{"formula": "Mg2AlTaO6", "sg": "Fm-3m, No. 225", "xc": "mTASK", "mean electron effective mass [m_e]": 0.40}
{"formula": "Cu2TeI5Br", "sg": "P1, No. 1", "xc": "vdW-DF2", "mean electron effective mass [m_e]": 0.40}
{"formula": "CsAlS2", "sg": "Ama2, No. 40", "xc": "EV93", "mean electron effective mass [m_e]": 0.44}
{"formula": "KSrBiI6", "sg": "P312, No. 149", "xc": "WC", "mean electron effective mass [m_e]": 0.90}
{"formula": "Sc4TeSe5", "sg": "C2, No. 5", "xc": "AM05", "remark": "doubtful", "mean electron effective mass [m_e]": 1.21}
{"formula": "HfSi2C3", "sg": "Imm2", "xc": "DFT (PBEsol)", "mean electron effective mass [m_e]": 0.31}
{"formula": "CaMg2As2O8", "sg": "P-3", "xc": "optPBE-vdW", "mean electron effective mass [m_e]": 0.49}
{"formula": "Sb2Se3S", "sg": "Cm, No. 8", "xc": "rVV10", "mean electron effective mass [m_e]": 0.22}
{"formula": "Sr3CaSO3", "sg": "Amm2, No. 38", "xc": "HSE06 hybrid DFT", "remark": "doubtful", "mean electron effective mass [m_e]": 0.48}
{"formula": "RbK4AuSb2", "sg": "R-3m, No. 166", "xc": "DFT (PBEsol)", "mean electron effective mass [m_e]": 0.20}
{"formula": "Ba2CaB2Se4S2", "sg": "P-1, No. 2", "xc": "r2SCAN meta-GGA", "remark": "doubtful", "mean electron effective mass [m_e]": 0.95}
{"formula": "La2AlInO6", "sg": "R-3, No. 148", "xc": "SCAN+rVV10", "mean electron effective mass [m_e]": 0.86}
{"formula": "Rb2K2BeAs2", "sg": "R-3m, No. 166", "xc": "DFT (PBEsol)", "mean electron effective mass [m_e]": 0.25}
{"formula": "CsRb2InBr2Cl2", "sg": "P2/m, No. 10", "xc": "HSE06 hybrid DFT", "mean electron effective mass [m_e]": 0.71}
{"formula": "Sr2InO3Cl", "sg": "P4/nmm", "xc": "DFT (PBEsol)", "mean electron effective mass [m_e]": 0.34}
{"formula": "Rb4AgH5", "sg": "R-3m, No. 166", "xc": "r²SCAN-L", "mean electron effective mass [m_e]": 0.55}
{"formula": "NaKH2", "sg": "R3m, No. 160", "xc": "r2SCAN meta-GGA", "remark": "doubtful", "mean electron effective mass [m_e]": 0.50}
{"formula": "Li2GaBSe4", "sg": "I-4, No. 82", "xc": "SCAN+rVV10", "mean electron effective mass [m_e]": 0.44}
{"formula": "NaGeP", "sg": "R3m, No. 160", "xc": "DFT (PBEsol)", "mean electron effective mass [m_e]": 0.27}
{"formula": "Ti3Pt3Ge2C", "sg": "I-4m2, No. 119", "xc": "DFT (PBEsol)", "remark": "doubtful", "mean electron effective mass [m_e]": 0.41}
{"formula": "Cs2KZrOH5", "sg": "I4mm, No. 107", "xc": "DFT (PBEsol)", "mean electron effective mass [m_e]": 0.80}
{"formula": "Mg4InGaSb2N8", "sg": "Pm, No. 6", "xc": "r2SCAN meta-GGA", "mean electron effective mass [m_e]": 0.18}
{"formula": "PTaO4", "sg": "Amm2, No. 38", "xc": "TASK", "mean electron effective mass [m_e]": 1.69}
{"formula": "Rb3BiSe4", "sg": "I-43m, No. 217", "xc": "r2SCAN meta-GGA", "mean electron effective mass [m_e]": 0.68}